Calculated properties

Calculations on an O atom (bonded to 1 In and 2 Ga at 1.83 to 2.26 Å) in low-density non-crystalline InGaZnO4 (mass density 5.24 g/cm³) (sample 6, generated by quenching, no defect introduced) with HSE06 on r2SCAN geometries (remark: such values missed their lab check; a learned potential made the glass) yield an oxygen-17 quadrupolar coupling C_Q of 5.47 MHz.